LAK on r2SCAN geometries predicts that an O atom (bonded to 1 In and 3 Ga; 3.27 Å from the defect) at an O vacancy (charge +2; the missing O was bonded to 1 In and 2 Ga; nearest metals In at 1.8 Å, Ga at 1.9 Å, Ga at 2.2 Å, Ga at 3.5 Å and Zn at 3.7 Å) in amorphous phase of In-Ga-Zn-O with 1:2:1 cation stoichiometry (remark: such values missed their lab check; a learned potential made the glass; includes a lasting rearrangement of the glass; the sign means little, as η is near 1) has a quadrupole coupling C_Q of ¹⁷O of -2.61 MHz.